First-principles data

HgZn3SeTe3 (Amm2) | r2SCAN | electron band mass: 0.10 mₑ